With PBEsol, we obtain for the band of the Si-O stretch of OH bonded to Si (the lower in wavenumber of 2 such; 2 modes per cell) at the reacting site after the step O-H* + SiMe3(OEt) → O-SiMe2(OEt)* + CH4 on a-SiO₂ (4.1 OH/nm²) (1.5 nm² cell) (remark: such values missed their lab check in r2SCAN+rVV10; one small patch, and a learned potential made the glass; the product may have lower forms) an intensity-weighted ⟨ν̃_harm⟩ of 941 1/cm.